Ag (elemental silver) in I4/mmm by DFT (r2SCAN) (remark: doubtful: it includes the strain energy of another functional's geometry) -> energy relative to the fcc structure 26.68 meV/atom
Ni in P63/mmc, started as P63/mmc by EAM (force field) -> energy relative to the fcc structure 10.59 meV/atom